- SeZn, La interstitial migration, triply positive: RPA+ on r2SCAN's orbitals (remark: this method missed its lab check) 3D migration barrier 0.59 eV
- AlAs, Au interstitial migration, singly negative: HSE 3D migration barrier 0.78 eV
- bixbyite O3Sc2, Ar interstitial migration, net charge 0: r²SCAN 3D migration barrier 2.49 eV
- orthorhombic F3Y, Li interstitial migration, singly positive: HSE [0 1 0] migration barrier 1.08 eV